DFT results

formula, space group, system, functional, remark, result
Cu2Pt3Mo, "P4/mmm, no. 123", -, HISS, -, computed band gap 0.00 eV
PdCo5, "P-3m1, no. 164", -, DFT-HSE06, "doubtful: the run may have ended in a false, metastable or unconverged electronic or spin state", density of electronic states g(E) within roughly 0.2 eV on either side of the Fermi level 0.493 states/eV per atom; spin polarisation of the electronic states near the Fermi level -55.23 %; largest on-site spin moment 2.131 μB
GaNi6W, "P4/mmm, no. 123", "In_{Ga} defect, on 1 of 4 sublattice sites", DFT-PBEsol, -, substitution energy 0.99 eV
UCaBa2O6, "P21/c, no. 14", "(010) facet, 9.1 Å thick", r²SCAN+D3(BJ), -, ionization potential 4.90 eV
Zn4AgAu3, "R-3m, no. 166", -, MACE-MPA-0 (machine-learned potential), -, K_0 108 GPa
Ti4Ru2NiAl9, P4mm, "neutral Ru vacancy (site 1 of 2), 32-atom cell", HLE17, -, density of electronic states g(E) within roughly 0.4 eV on either side of the Fermi level 0.746 states/eV per atom
AlZnCu2Sc4, "R-3m, no. 166", "Vac_{Cu}⁰ defect, 32-atom simulation cell", DFT-PBEsol, -, density of electronic states g(E) within roughly 0.4 eV on either side of the Fermi level 0.922 states/eV per atom
CdI2, -, "Hg_{Cd} defect in a sheet, on 1 of 12 sublattice sites", rev-vdW-DF2, -, ionization potential 6.48 eV
L12 Ir3V, -, "(311) facet, 4.6 Å thick", DFT (LDA), -, computed band gap 0.00 eV
double perovskite NbYBa2O6, -, "(110) facet, 8.9 Å thick", DFT-r2SCAN, -, electron affinity χ 2.78 eV
CrScS3, "R-3, no. 148", "Sc_{Cr}⁰ defect, 30-atom simulation cell", PBEsol+SOC, -, net spin magnetization integrated over the cell 15 μB; largest on-site spin moment 2.821 μB; largest magnitude of the atomic orbital moment μ_L 0.024 μB
Pd3CaSr2Sb4, "P-4m2, no. 115", "Pd_{Sb}⁰ defect (site 2 of 3), 30-atom supercell, elemental reference states", PET-OMat-S (machine-learned potential), -, E_f 0.37 eV